Relaxed structures from a DFT study of SiCl4 adsorbed on Ni/Si-terminated NiSi(111) precovered with 0.6 iPr-dad per nm²

They can include metastable forms and reference structures, such as a clean host or a free molecule. Learned potentials proposed many of the starting structures, and made any amorphous part.

A slab (C8Cl4H16N2Ni56Si65), relaxed in rev-vdW-DF2 with the first 68 atoms held:
151
Lattice="12.7812 0 0 -2.3901 12.0786 0 0 0 27.5" pbc="T T F"
Si 12.391 1.375 6
Si 5.402 4.395 6
Si 11.195 7.415 6
Si 4.207 10.434 6
Ni 7.761 0.351 6.214
Ni 0.773 3.371 6.214
Ni 6.566 6.391 6.214
Ni -0.422 9.41 6.214
Si 2.795 2.331 6.349
Si 8.588 5.351 6.349
Si 1.6 8.37 6.349
Si 7.393 11.39 6.349
Si 8.068 2.721 6.425
Si 1.08 5.741 6.425
Si 6.873 8.76 6.425
Si -0.115 11.78 6.425
Ni 10.09 1.681 6.56
Ni 3.102 4.701 6.56
Ni 8.895 7.721 6.56
Ni 1.907 10.74 6.56
Si 5.46 0.657 6.774
Si 11.253 3.677 6.774
Si 4.265 6.697 6.774
Si 10.058 9.716 6.774
Ni 4.741 2.824 7.511
Ni 10.534 5.844 7.511
Ni 3.546 8.863 7.511
Ni 9.339 11.883 7.511
Ni 1.213 1.257 7.78
Ni 7.007 4.277 7.78
Ni 0.018 7.296 7.78
Ni 5.811 10.316 7.78
Si 7.483 0.404 8.517
Si 0.494 3.424 8.517
Si 6.288 6.443 8.517
Si -0.701 9.463 8.517
Ni 8.646 2.4 8.731
Ni 1.658 5.42 8.731
Ni 7.451 8.439 8.731
Ni 0.463 11.459 8.731
Si 10.668 1.36 8.866
Si 3.16 1.75 8.942
Si 3.68 4.379 8.866
Si 8.953 4.77 8.942
Si 9.473 7.399 8.866
Si 1.965 7.789 8.942
Si 2.485 10.419 8.866
Si 7.758 10.809 8.942
Ni 5.182 0.71 9.077
Ni 10.975 3.73 9.077
Ni 3.987 6.749 9.077
Ni 9.78 9.769 9.077
Si 6.345 2.706 9.291
Si -0.643 5.725 9.291
Si 5.15 8.745 9.291
Si -1.838 11.765 9.291
Ni -0.167 1.853 10.028
Ni 5.627 4.873 10.028
Ni -1.362 7.892 10.028
Ni 4.432 10.912 10.028
Ni 9.087 0.286 10.296
Ni 2.099 3.305 10.296
Ni 7.892 6.325 10.296
Ni 0.903 9.345 10.296
Si 8.368 2.453 11.033
Si 1.38 5.472 11.033
Si 7.173 8.492 11.033
Si 0.185 11.512 11.033
Ni 3.726 1.419 11.23
Ni 9.524 4.439 11.234
Ni 8.339 10.479 11.216
Ni 2.536 7.489 11.258
Si 5.747 0.37 11.41
Si 11.53 3.367 11.418
Si 4.543 6.405 11.412
Si 9.828 6.806 11.438
Si 10.343 9.434 11.409
Si 11.03 0.748 11.487
Si 4.027 3.79 11.492
Si 2.849 9.85 11.454
Ni 6.05 2.74 11.568
Ni -0.927 5.744 11.577
Ni 4.864 8.787 11.582
Ni -2.111 11.79 11.577
Si 0.256 7.74 11.734
Si 1.442 1.736 11.779
Si 7.231 4.741 11.791
Si 6.057 10.78 11.787
Ni 7.69 0.888 12.546
Ni 0.689 3.905 12.534
Ni 6.482 6.921 12.532
Ni -0.561 9.962 12.679
Ni 8.748 8.322 12.841
Ni 1.748 11.392 12.846
Ni 9.939 2.289 12.852
Ni 2.954 5.356 12.856
Si 3.39 1.378 13.628
Si 9.175 4.327 13.631
Si 8.045 10.391 13.613
Ni 11.563 0.42 13.723
Ni 4.509 3.48 13.725
Ni 10.293 6.422 13.65
Si 2.259 7.404 13.673
Ni 3.312 9.502 13.674
Si 6.438 2.343 13.932
Ni -0.094 7.501 13.895
Si 5.264 8.387 13.95
Ni 1.063 1.714 13.97
Si 11.867 2.809 14.033
Ni 6.833 4.617 13.984
Si -0.612 5.261 13.981
Si 4.909 5.861 14.024
Si 10.724 8.681 13.974
Ni 5.651 10.659 13.969
Si -1.533 11.574 14.029
Si 3.715 11.89 13.969
Si 9.323 0.458 14.215
Si 8.087 6.524 14.218
Si 1.089 9.544 14.204
Si 2.298 3.591 14.256
N 10.761 9.318 15.604
C -1.5 10.643 15.856
N 0.909 10.137 15.97
H 2.98 10.074 16.031
H 9.778 7.644 16.279
H 8.138 9.519 16.393
C -0.161 10.754 16.416
H -2.197 11.259 16.448
C 10.097 8.611 16.717
C 2.17 10.177 16.775
H 4.659 0.276 16.863
H 2.076 8.024 17.09
C 8.84 9.326 17.219
H -0.022 11.458 17.245
Cl 8.095 1.778 17.302
Cl 10.013 4.495 17.277
H -0.835 7.743 17.46
C 2.392 11.483 17.526
C 2.208 8.945 17.678
H 9.076 10.286 17.705
Cl 6.736 4.78 17.824
C 11.078 8.299 17.846
H 3.424 11.493 17.903
H 8.327 8.696 17.962
Si 8.38 3.623 18.128
H 3.182 8.891 18.187
H -1.343 9.223 18.328
H 1.415 8.99 18.44
H 1.726 11.596 18.396
H 10.587 7.689 18.619
Cl 8.701 3.414 20.135

A slab (C8Cl4H16N2Ni56Si65), relaxed in rev-vdW-DF2 with the first 68 atoms held:
151
Lattice="12.7812 0 0 -2.3901 12.0786 0 0 0 27.5" pbc="T T F"
Si 12.391 1.375 6
Si 5.402 4.395 6
Si 11.195 7.415 6
Si 4.207 10.434 6
Ni 7.761 0.351 6.214
Ni 0.773 3.371 6.214
Ni 6.566 6.391 6.214
Ni -0.422 9.41 6.214
Si 2.795 2.331 6.349
Si 8.588 5.351 6.349
Si 1.6 8.37 6.349
Si 7.393 11.39 6.349
Si 8.068 2.721 6.425
Si 1.08 5.741 6.425
Si 6.873 8.76 6.425
Si -0.115 11.78 6.425
Ni 10.09 1.681 6.56
Ni 3.102 4.701 6.56
Ni 8.895 7.721 6.56
Ni 1.907 10.74 6.56
Si 5.46 0.657 6.774
Si 11.253 3.677 6.774
Si 4.265 6.697 6.774
Si 10.058 9.716 6.774
Ni 4.741 2.824 7.511
Ni 10.534 5.844 7.511
Ni 3.546 8.863 7.511
Ni 9.339 11.883 7.511
Ni 1.213 1.257 7.78
Ni 7.007 4.277 7.78
Ni 0.018 7.296 7.78
Ni 5.811 10.316 7.78
Si 7.483 0.404 8.517
Si 0.494 3.424 8.517
Si 6.288 6.443 8.517
Si -0.701 9.463 8.517
Ni 8.646 2.4 8.731
Ni 1.658 5.42 8.731
Ni 7.451 8.439 8.731
Ni 0.463 11.459 8.731
Si 10.668 1.36 8.866
Si 3.16 1.75 8.942
Si 3.68 4.379 8.866
Si 8.953 4.77 8.942
Si 9.473 7.399 8.866
Si 1.965 7.789 8.942
Si 2.485 10.419 8.866
Si 7.758 10.809 8.942
Ni 5.182 0.71 9.077
Ni 10.975 3.73 9.077
Ni 3.987 6.749 9.077
Ni 9.78 9.769 9.077
Si 6.345 2.706 9.291
Si -0.643 5.725 9.291
Si 5.15 8.745 9.291
Si -1.838 11.765 9.291
Ni -0.167 1.853 10.028
Ni 5.627 4.873 10.028
Ni -1.362 7.892 10.028
Ni 4.432 10.912 10.028
Ni 9.087 0.286 10.296
Ni 2.099 3.305 10.296
Ni 7.892 6.325 10.296
Ni 0.903 9.345 10.296
Si 8.368 2.453 11.033
Si 1.38 5.472 11.033
Si 7.173 8.492 11.033
Si 0.185 11.512 11.033
Ni 3.73 1.42 11.232
Ni 2.545 7.458 11.215
Ni 8.325 10.479 11.229
Ni 9.524 4.469 11.259
Si 5.737 0.348 11.418
Si 11.532 3.386 11.413
Si 4.032 3.789 11.441
Si 4.549 6.414 11.411
Si 10.345 9.43 11.408
Si 11.016 0.771 11.492
Si 9.837 6.83 11.454
Si 2.845 9.806 11.489
Ni 6.058 2.725 11.573
Ni -0.929 5.768 11.582
Ni 4.876 8.77 11.575
Ni -2.131 11.8 11.571
Si 7.244 4.721 11.735
Si 1.438 1.722 11.794
Si 0.264 7.762 11.789
Si 6.04 10.795 11.776
Ni 7.678 0.89 12.537
Ni 0.69 3.902 12.533
Ni -0.491 9.944 12.542
Ni 6.424 6.945 12.682
Ni 2.953 5.308 12.846
Ni 8.737 8.372 12.844
Ni 9.944 2.338 12.858
Ni 1.753 11.348 12.851
Si 3.385 1.313 13.628
Si 2.25 7.385 13.61
Si 7.987 10.434 13.627
Ni 11.504 0.457 13.722
Ni 4.496 3.41 13.654
Si 9.243 4.386 13.675
Ni 10.299 6.483 13.675
Ni 3.375 9.484 13.722
Ni 6.89 4.489 13.896
Si -0.528 5.37 13.949
Si -1.733 11.4 13.939
Ni 1.044 1.597 13.99
Si 6.37 2.248 13.966
Si 11.901 2.841 14.025
Si 4.926 5.668 13.982
Ni -0.14 7.643 13.971
Si 5.448 8.559 14.029
Si 10.705 8.873 13.964
Ni 5.661 10.776 13.965
Si 3.682 11.871 14.021
Si 9.296 0.566 14.247
Si 2.29 3.507 14.229
Si 8.076 6.528 14.205
Si 1.13 9.533 14.249
N 4.967 6.309 15.611
C 5.489 7.635 15.858
H 9.966 7.037 16.034
N 7.896 7.126 15.97
H 3.987 4.639 16.298
H 2.349 6.521 16.402
C 6.828 7.745 16.416
H 4.794 8.252 16.451
C 4.305 5.608 16.729
C 9.157 7.165 16.776
H 9.266 9.343 16.819
H 9.035 5.021 17.136
C 3.05 6.328 17.228
H 6.968 8.449 17.245
Cl 4.017 1.525 17.28
H 6.16 4.754 17.478
C 9.392 8.485 17.498
Cl 7.343 1.695 17.553
C 9.179 5.952 17.704
H 3.29 7.289 17.712
Cl 3.397 10.832 17.768
C 5.288 5.306 17.86
H 10.428 8.498 17.865
H 2.535 5.703 17.974
Si 5.659 0.744 18.194
H 10.151 5.896 18.215
H 5.641 6.235 18.339
H 8.734 8.619 18.371
H 8.386 6.023 18.465
H 4.799 4.698 18.636
Cl 5.49 0.991 20.214

A slab (C8Cl4H16N2Ni56Si65), relaxed in rev-vdW-DF2 with the first 68 atoms held:
151
Lattice="12.7812 0 0 -2.3901 12.0786 0 0 0 27.5" pbc="T T F"
Si 12.391 1.375 6
Si 5.402 4.395 6
Si 11.195 7.415 6
Si 4.207 10.434 6
Ni 7.761 0.351 6.214
Ni 0.773 3.371 6.214
Ni 6.566 6.391 6.214
Ni -0.422 9.41 6.214
Si 2.795 2.331 6.349
Si 8.588 5.351 6.349
Si 1.6 8.37 6.349
Si 7.393 11.39 6.349
Si 8.068 2.721 6.425
Si 1.08 5.741 6.425
Si 6.873 8.76 6.425
Si -0.115 11.78 6.425
Ni 10.09 1.681 6.56
Ni 3.102 4.701 6.56
Ni 8.895 7.721 6.56
Ni 1.907 10.74 6.56
Si 5.46 0.657 6.774
Si 11.253 3.677 6.774
Si 4.265 6.697 6.774
Si 10.058 9.716 6.774
Ni 4.741 2.824 7.511
Ni 10.534 5.844 7.511
Ni 3.546 8.863 7.511
Ni 9.339 11.883 7.511
Ni 1.213 1.257 7.78
Ni 7.007 4.277 7.78
Ni 0.018 7.296 7.78
Ni 5.811 10.316 7.78
Si 7.483 0.404 8.517
Si 0.494 3.424 8.517
Si 6.288 6.443 8.517
Si -0.701 9.463 8.517
Ni 8.646 2.4 8.731
Ni 1.658 5.42 8.731
Ni 7.451 8.439 8.731
Ni 0.463 11.459 8.731
Si 10.668 1.36 8.866
Si 3.16 1.75 8.942
Si 3.68 4.379 8.866
Si 8.953 4.77 8.942
Si 9.473 7.399 8.866
Si 1.965 7.789 8.942
Si 2.485 10.419 8.866
Si 7.758 10.809 8.942
Ni 5.182 0.71 9.077
Ni 10.975 3.73 9.077
Ni 3.987 6.749 9.077
Ni 9.78 9.769 9.077
Si 6.345 2.706 9.291
Si -0.643 5.725 9.291
Si 5.15 8.745 9.291
Si -1.838 11.765 9.291
Ni -0.167 1.853 10.028
Ni 5.627 4.873 10.028
Ni -1.362 7.892 10.028
Ni 4.432 10.912 10.028
Ni 9.087 0.286 10.296
Ni 2.099 3.305 10.296
Ni 7.892 6.325 10.296
Ni 0.903 9.345 10.296
Si 8.368 2.453 11.033
Si 1.38 5.472 11.033
Si 7.173 8.492 11.033
Si 0.185 11.512 11.033
Ni 3.741 1.421 11.216
Ni 9.519 4.439 11.23
Ni 2.536 7.459 11.234
Ni 8.329 10.508 11.258
Si 5.745 0.376 11.409
Si 11.541 3.39 11.41
Si 4.542 6.387 11.418
Si 10.336 9.424 11.413
Si 2.84 9.825 11.438
Si 11.032 0.791 11.454
Si 4.042 3.768 11.487
Si 9.82 6.81 11.492
Ni 6.072 2.731 11.577
Ni -0.938 5.76 11.568
Ni 4.866 8.763 11.576
Ni -2.124 11.807 11.582
Si 6.049 10.76 11.735
Si 1.459 1.722 11.787
Si 7.235 4.756 11.779
Si 0.243 7.76 11.791
Ni 0.702 3.908 12.546
Ni 6.483 6.925 12.534
Ni -0.506 9.941 12.532
Ni 7.622 0.904 12.68
Ni 9.932 2.333 12.845
Ni 1.76 11.342 12.84
Ni 2.951 5.308 12.852
Ni 8.747 8.376 12.856
Si 3.447 1.332 13.613
Si 9.183 4.398 13.628
Si 2.187 7.346 13.632
Ni 3.305 9.442 13.65
Ni 11.495 0.443 13.675
Ni 4.574 3.441 13.724
Ni 10.302 6.5 13.725
Si 8.052 10.424 13.674
Si -0.55 5.363 13.931
Ni 5.699 10.522 13.896
Ni 1.053 1.6 13.97
Si 6.647 2.514 14.03
Si 11.899 2.832 13.967
Ni 6.856 4.732 13.97
Si 4.879 5.829 14.033
Ni -0.155 7.637 13.984
Si 5.183 8.281 13.98
Si 10.701 8.881 14.024
Si -1.725 11.407 13.95
Si 3.735 11.7 13.973
Si 9.273 0.487 14.205
Si 2.334 3.479 14.217
Si 1.099 9.543 14.218
Si 8.091 6.61 14.256
N 6.167 0.254 15.605
C 6.68 1.581 15.858
H 11.162 1.017 16.031
N 9.091 1.087 15.969
H 2.817 10.646 16.283
H 3.537 0.412 16.388
C 8.018 1.7 16.415
H 5.98 2.193 16.449
C 3.12 11.618 16.719
C 10.353 1.14 16.774
H 10.452 3.32 16.808
H 7.863 11.075 17.142
C 4.242 0.238 17.215
H 8.155 2.408 17.241
Cl 1.105 4.824 17.299
Cl 3.05 7.52 17.275
C 10.578 2.465 17.492
H 4.982 10.783 17.47
H 4.463 1.207 17.692
C 7.998 12.01 17.707
Cl -0.224 7.838 17.825
H 11.612 2.484 17.864
C 4.103 11.325 17.851
H 1.35 11.686 17.964
Si 1.409 6.664 18.127
H 8.972 11.966 18.216
H 6.836 0.177 18.333
H 9.916 2.599 18.361
H 7.205 12.075 18.468
H 3.62 10.709 18.624
Cl 1.727 6.45 20.133

A slab (C8Cl4H16N2Ni56Si65), relaxed in rev-vdW-DF2 with the first 68 atoms held:
151
Lattice="12.7812 0 0 -2.3901 12.0786 0 0 0 27.5" pbc="T T F"
Si 12.391 1.375 6
Si 5.402 4.395 6
Si 11.195 7.415 6
Si 4.207 10.434 6
Ni 7.761 0.351 6.214
Ni 0.773 3.371 6.214
Ni 6.566 6.391 6.214
Ni -0.422 9.41 6.214
Si 2.795 2.331 6.349
Si 8.588 5.351 6.349
Si 1.6 8.37 6.349
Si 7.393 11.39 6.349
Si 8.068 2.721 6.425
Si 1.08 5.741 6.425
Si 6.873 8.76 6.425
Si -0.115 11.78 6.425
Ni 10.09 1.681 6.56
Ni 3.102 4.701 6.56
Ni 8.895 7.721 6.56
Ni 1.907 10.74 6.56
Si 5.46 0.657 6.774
Si 11.253 3.677 6.774
Si 4.265 6.697 6.774
Si 10.058 9.716 6.774
Ni 4.741 2.824 7.511
Ni 10.534 5.844 7.511
Ni 3.546 8.863 7.511
Ni 9.339 11.883 7.511
Ni 1.213 1.257 7.78
Ni 7.007 4.277 7.78
Ni 0.018 7.296 7.78
Ni 5.811 10.316 7.78
Si 7.483 0.404 8.517
Si 0.494 3.424 8.517
Si 6.288 6.443 8.517
Si -0.701 9.463 8.517
Ni 8.646 2.4 8.731
Ni 1.658 5.42 8.731
Ni 7.451 8.439 8.731
Ni 0.463 11.459 8.731
Si 10.668 1.36 8.866
Si 3.16 1.75 8.942
Si 3.68 4.379 8.866
Si 8.953 4.77 8.942
Si 9.473 7.399 8.866
Si 1.965 7.789 8.942
Si 2.485 10.419 8.866
Si 7.758 10.809 8.942
Ni 5.182 0.71 9.077
Ni 10.975 3.73 9.077
Ni 3.987 6.749 9.077
Ni 9.78 9.769 9.077
Si 6.345 2.706 9.291
Si -0.643 5.725 9.291
Si 5.15 8.745 9.291
Si -1.838 11.765 9.291
Ni -0.167 1.853 10.028
Ni 5.627 4.873 10.028
Ni -1.362 7.892 10.028
Ni 4.432 10.912 10.028
Ni 9.087 0.286 10.296
Ni 2.099 3.305 10.296
Ni 7.892 6.325 10.296
Ni 0.903 9.345 10.296
Si 8.368 2.453 11.033
Si 1.38 5.472 11.033
Si 7.173 8.492 11.033
Si 0.185 11.512 11.033
Ni 3.726 1.419 11.23
Ni 9.524 4.439 11.234
Ni 8.339 10.479 11.215
Ni 2.536 7.489 11.258
Si 5.748 0.371 11.41
Si 11.53 3.367 11.418
Si 4.543 6.405 11.413
Si 9.828 6.806 11.439
Si 10.343 9.434 11.409
Si 11.03 0.749 11.487
Si 4.027 3.79 11.492
Si 2.849 9.85 11.454
Ni 6.05 2.741 11.568
Ni -0.927 5.744 11.577
Ni 4.864 8.788 11.582
Ni -2.111 11.79 11.577
Si 0.256 7.74 11.735
Si 1.441 1.736 11.779
Si 7.231 4.741 11.791
Si 6.057 10.781 11.787
Ni 7.69 0.889 12.546
Ni 0.689 3.906 12.534
Ni 6.482 6.921 12.532
Ni -0.562 9.963 12.68
Ni 8.748 8.323 12.841
Ni 1.749 11.393 12.845
Ni 9.939 2.29 12.852
Ni 2.954 5.357 12.856
Si 3.39 1.379 13.628
Si 9.175 4.328 13.631
Si 8.045 10.393 13.612
Ni 11.562 0.422 13.724
Ni 4.509 3.481 13.725
Ni 10.294 6.424 13.651
Si 2.258 7.405 13.673
Ni 3.312 9.503 13.675
Si 6.439 2.344 13.931
Ni -0.094 7.504 13.897
Ni 1.063 1.714 13.97
Si 11.867 2.811 14.033
Ni 6.834 4.618 13.984
Si -0.61 5.263 13.98
Si 4.909 5.862 14.025
Si 5.264 8.388 13.95
Si 10.723 8.682 13.975
Ni 5.651 10.66 13.97
Si -1.536 11.575 14.029
Si 3.715 11.891 13.968
Si 9.322 0.46 14.218
Si 8.087 6.525 14.218
Si 1.089 9.547 14.205
Si 2.298 3.592 14.256
N 10.763 9.318 15.606
C -1.502 10.644 15.857
N 0.908 10.146 15.969
H 2.979 10.074 16.032
H 9.797 7.636 16.287
H 8.13 9.485 16.375
C -0.164 10.761 16.415
H -2.201 11.258 16.448
C 10.1 8.61 16.719
H 4.661 0.295 16.82
C 2.169 10.195 16.774
H 2.065 8.049 17.132
C 8.83 9.313 17.206
H -0.026 11.467 17.242
Cl 8.087 1.816 17.305
Cl 10.05 4.5 17.273
H -0.825 7.775 17.484
C 2.395 11.515 17.499
C 2.202 8.981 17.701
H 9.051 10.283 17.68
Cl 6.781 4.841 17.831
C 11.076 8.32 17.858
H 3.43 11.531 17.872
H 8.323 8.686 17.956
Si 8.406 3.655 18.129
H 3.175 8.933 18.211
H -1.363 9.253 18.337
H 1.733 11.646 18.369
H 1.409 9.044 18.462
H 10.587 7.71 18.632
Cl 8.73 3.443 20.135
